Computed values

Cu2Ga2Pt2Zn (C2/m) by r²SCAN → Pt 5d contribution to N(EF) in states per eV per Pt atom 0.16, Cu 3d contribution to N(EF) in states per eV per Cu atom 0.076, Zn 3d contribution to N(EF) in states per eV per Zn atom 0.010, Ga 4s contribution to N(EF) in states per eV per Ga atom 0.061, Ga 4p contribution to N(EF) in states per eV per Ga atom 0.26